First-principles data

Calculations on an atomic F adlayer on the Si-terminated PtSi(011) surface (b < a < c setting, 5.1 F/nm²) with r2SCAN+rVV10 on rescaled rev-vdW-DF2 geometries (remark: the same calculation in rev-vdW-DF2 missed its lab check on pure metals) yield a mean adsorption energy per F atom (F taken from gaseous HF minus ½ H2, negative if exothermic) of -2.05 eV.
With BEEF-vdW on rescaled rev-vdW-DF2 geometries, we obtain for an atomic F adlayer on the Si-terminated TaSi2(10-12) surface (4.9 F atoms per nm²) (remark: the same calculation in rev-vdW-DF2 missed its lab check on pure metals) a mean adsorption energy per F atom (F taken from gaseous HF minus ½ H2, negative if exothermic) of -1.23 eV.